Simulation summary

Q: What does r²SCAN give for the (001) surface of Rh2Pt5 in C2/m (18.2 Å film)?
A: The mean distance to the nearest neighbour is 2.701 Å, the distance between the film's outermost nuclei is 17.13 Å and the shortest distance between two atoms is 2.645 Å.

Task: estimate the PET-MAD-S 1.6 (machine-learned potential) result for SnGeC8 in Cm, monoclinic.
Answer: volume 8 Å³/atom

Q: What does GGA-PBEsol give for La4OsRhFe2Si8 in Cm, monoclinic?
A: The density of states within about 0.4 eV of the Fermi level is 0.547 states/eV per atom and the energy of mixing from La2OsFeSi4 and La2RhFeSi4 in the Amm2 structure is -2.676 meV/atom.

Task: estimate the BLYP result for a Ti dopant on a Nb site in Nb-Sn compound NbSn5 in Pmma, orthorhombic (1 in every 4 substituted).
Answer: density of states within about 0.4 eV of the Fermi level 0.492 states/eV per atom

Q: What does HLE17 give for a (110)-oriented surface of Mg2TaN3 (magnesium tantalum nitride) in C2/c, monoclinic (5.0 Å slab)?
A: The calculated band gap is 2.5 eV.

Task: estimate the optB88-vdW result for a neutral Te-site vacancy (site 1 of 4) in Hf3TiSe4Te4 in P3m1, trigonal (36 atoms/cell).
Answer: density of states within about 0.4 eV of the Fermi level 0.372 states/eV per atom

Task: estimate the DD-r²SCANH result for a Ge dopant on a Se site in zincblende MgSe (1 in every 27 substituted) (remark: doubtful).
Answer: calculated widest gap near the Fermi level 1.721 eV and calculated gap between filled and empty levels 1.721 eV
Measurements on undoped MgSe (zincblende, F-43m) find a band gap of 4.0 eV.

Q: What does r²SCAN give for a neutral Ti-site vacancy (site 2 of 2) in Ti4AuGaC2 (titanium gold gallium carbide) in P-6m2, hexagonal (32 atoms/cell) (remark: doubtful: the average over energy may be far from the value at the Fermi level itself, and can even change the other way)?
A: The density of states within about 0.4 eV of the Fermi level is 0.544 states/eV per atom.

Q: What does r²SCAN give for Cu2HgGeTe2S2 in Pmn21, orthorhombic?
A: The mean distance from Te to its 4 nearest neighbours is 2.635 Å.

Q: What does HSE give for the Mn-Fe-Co-Ni compound MnFe4CoNi2 in P2/m, monoclinic?
A: The density of states within about 0.4 eV of the Fermi level is 0.429 states/eV per atom, the spin polarisation near the Fermi level is -51.49 % and the largest spin moment on one atom is 3.588 μB.

Task: estimate the r²SCAN result for a (110)-oriented surface of Hf-In compound Hf3In4 in P4/mbm, tetragonal (14.3 Å slab).
Answer: work function 4.1 eV

Q: What does r²SCAN+D3(BJ)-ATM give for SbAsTe3 in Pnma, orthorhombic?
A: The hole mass (harmonic mean over directions) is 0.280 m_e.

Task: estimate the r²SCAN+D3(BJ) result for Sn substituting for Zn in LaAu4ZnAl2 in R-3m (1 in 4).
Answer: density of states within about 0.4 eV of the Fermi level 0.387 states/eV per atom

Task: estimate the HSE12s result for a neutral Co-site vacancy in Fe-Rh-Co compound FeRh2Co in I-4m2, tetragonal (32 atoms/cell) (remark: doubtful).
Answer: net spin moment of the cell 56.26 μB

Task: estimate the PET-OMat-S (machine-learned potential) result for the Pd-Pt-Sn compound PdPtSn in P21/m, monoclinic.
Answer: volume 18 Å³/atom

Task: estimate the r²SCAN result for HfTiNiSi3 (hafnium titanium nickel silicide) in Pm, monoclinic.
Answer: density of states within about 0.4 eV of the Fermi level 0.632 states/eV per atom